Computed values

With PET-OMAD-S (machine-learned potential), we obtain for monoclinic La2TaNbSe8 (space group C2, #5) a bulk modulus of 48 GPa.
Calculations on NiSb2 (space group Fm-3m) with HSE06 yield a bulk modulus of 95 GPa.
Calculations on Sr2SiO4 (space group Fddd) with rigid-ion Morse (force field) yield a bulk modulus of 70 GPa.
With MACE-MPA-0 (machine-learned potential), we obtain for hexagonal Zr3O2S (space group P63/mmc, #194) a bulk modulus of 203 GPa.
Calculations on LaYGa2Si2 (space group P-3m1) with PET-OMat-S (machine-learned potential) yield a bulk modulus of 69 GPa.
With HSEsol, we obtain for cubic SrAlF6 (space group Fm-3m, #225) a bulk modulus of 54 GPa.
Calculations on orthorhombic Cd5Hg2S6Se (space group Imm2, #44) with PET-OMat-S (machine-learned potential) yield a bulk modulus of 51 GPa.
With PET-MAD-S 1.6 (machine-learned potential), we obtain for CdHg3Se2STe (space group Cm) a bulk modulus of 46 GPa.
With PBEsol, we obtain for monoclinic Ba2ZnIn3 (space group Cm, #8) a bulk modulus of 35 GPa.
With PBEsol, we obtain for cubic Ti4N (space group Pm-3m, #221) a bulk modulus of 170 GPa.
Calculations on orthorhombic Hg2Zn3S4Se (space group Imm2, #44) with Stillinger-Weber (force field) yield a bulk modulus of 75 GPa.
With PBEsol, we obtain for orthorhombic Mn2Al3In (space group Fmmm, #69) a bulk modulus of 104 GPa.
With PBEsol, we obtain for rhombohedral SrLa2ZrO6 (space group R3, #146) a bulk modulus of 110 GPa.
Calculations on rhombohedral AgNiTe2 (space group R-3m, #166) with SevenNet-l3i5 (machine-learned potential) yield a bulk modulus of 66 GPa.
Calculations on orthorhombic PbSi9 (space group Imm2, #44) with PBEsol yield a bulk modulus of 82 GPa.
With PBEsol, we obtain for rhombohedral HfZrRh2Sb2 (space group R3m, #160) a bulk modulus of 154 GPa.
Calculations on monoclinic Pb2CdSnSe4 (space group P2/m, #10) with PBEsol yield a bulk modulus of 57 GPa.
With PET-MAD-S 1.6 (machine-learned potential), we obtain for orthorhombic RuIr2Zn6Pd3 (space group Cmmm, #65) a bulk modulus of 164 GPa.
With r2SCAN, we obtain for trigonal ScYN2 (space group P-3m1, #164) a bulk modulus of 187 GPa.
With LDA+SOC, we obtain for tetragonal SrCaSb (space group I4/mmm, #139) a bulk modulus of 38 GPa.
With PBEsol, we obtain for cubic RbTaF6 (space group Fm-3m, #225) a bulk modulus of 13 GPa.
With MACE-MPA-0 (machine-learned potential), we obtain for Sc2Ga2AlN5 (space group R3m) a bulk modulus of 215 GPa.
With PBEsol, we obtain for orthorhombic Al3GaPAsSb2 (space group Amm2, #38) a bulk modulus of 63 GPa.
Calculations on monoclinic Pb4At5I3 (space group Cm, #8) with rVV10 yield a bulk modulus of 17 GPa.